First-principles data

At the BEEF-vdW level, Ti2Pd2Ni2InAl [P-4m2, no. 115] (at the lattice parameters of Ti2Pd2Au2InAl) shows a mean density of states in a window of roughly ±0.2 eV centred on EF of 0.953 states/eV per atom.
According to DFT-HSE06, Bi2AsN [P4/mmm] (on the lattice of Y2AsN) has a calculated E_gap of 0.00 eV.